DFT results

Within r2SCAN meta-GGA, chalcopyrite AgGaSe2 is found to have a magnetic moment of 0.0 μB/atom.
BaCdPF in P4/nmm was studied in HSE06 hybrid DFT, where its magnetic moment equals 0.0 μB/atom.
Within r2SCAN meta-GGA, RbNaCdO2 in C2/m is found to have a magnetic moment of 0.0 μB/atom.
GeS2 in #72 was studied in rev-vdW-DF2, where its magnetic moment equals 0.0 μB/atom.